{"formula": "NbCoB2", "sg": "Pnma", "xc": "r2SCAN", "density ρ [g/cm³]": 7.57, "atomisation energy per atom [eV atom⁻¹]": 6.51, "density of states at the Fermi level [per eV per atom]": 0.345}
{"formula": "Heusler Cu2TiAl", "xc": "r2SCAN", "density ρ [g/cm³]": 6.27, "energy relative to competing phases [meV per atom]": -21, "atomisation energy per atom [eV atom⁻¹]": 4.35, "density of states at the Fermi level [per eV per atom]": 0.40}
{"formula": "HfMn2", "sg": "P63/mmc", "xc": "r2SCAN", "density ρ [g/cm³]": 10.08, "energy relative to competing phases [meV per atom]": -76, "atomisation energy per atom [eV atom⁻¹]": 4.46, "density of states at the Fermi level [per eV per atom]": 0.49}
{"formula": "SrV4O10", "sg": "P-1", "xc": "r2SCAN", "density ρ [g/cm³]": 3.91, "energy relative to competing phases [meV per atom]": -5, "atomisation energy per atom [eV atom⁻¹]": 6.02}
{"formula": "Ca5In2Sb6", "sg": "Pbam", "xc": "r²SCAN+rVV10", "density ρ [g/cm³]": 4.90, "energy relative to competing phases [meV per atom]": -23, "atomisation energy per atom [eV atom⁻¹]": 3.47, "observed": "density 4.9 g/cm³ (theoretical density from unit cell)"}
{"formula": "NaSn4S8", "sg": "C2/m", "xc": "r²SCAN+rVV10", "density ρ [g/cm³]": 3.92, "energy relative to competing phases [meV per atom]": 36, "atomisation energy per atom [eV atom⁻¹]": 3.66, "density of states at the Fermi level [per eV per atom]": 0.24}
{"formula": "Cs2CuNbTe4", "sg": "Fddd", "xc": "r²SCAN+rVV10", "density ρ [g/cm³]": 4.99, "energy relative to competing phases [meV per atom]": -1, "atomisation energy per atom [eV atom⁻¹]": 3.63}
{"formula": "Sr2La2O5", "sg": "Cmce", "xc": "r2SCAN", "density ρ [g/cm³]": 6.17, "energy relative to competing phases [meV per atom]": 60, "atomisation energy per atom [eV atom⁻¹]": 6.16}